r2SCANh gives PtSe2Br6 [P-1] a calculated energy gap of 1.94 eV.